| Formula | Symmetry | System | Functional | Result |
|---|---|---|---|---|
| Be3 Cu1 Ta2 | R-3m | - | r²SCAN | theoretical band gap 0.00 eV |
| Br4 Co1 Cu1 Se2 | Cc | - | HSE | theoretical least direct gap 1.10 eV |
| GeNb2O6 | C2/c | - | r²SCAN | density 5.16 g/cm³; cohesive energy 6.28 eV/atom |
| ordered Na0.5Li0.5IrGa2 | P4/mmm | - | GGA-PBE | energy of formation -0.31 eV per atom |
| Mn1 O6 Pb1 Tc2 | P42mc | - | r2SCAN+U | volume 11.8 Å³ per atom |
| CsAgO | Cmcm | - | DD-r2SCANH with spin-orbit coupling | excess of the least direct gap over the band gap by DD-r2SCANH 0.19 eV |
| Ir2 La1 Si2 | I4/mmm | - | GGA-PBE | energy of formation -1.04 eV per atom |
| B1 Cs4 I3 S2 | P4/mmm | no spin | r²SCAN | energy of formation -1.45 eV per atom |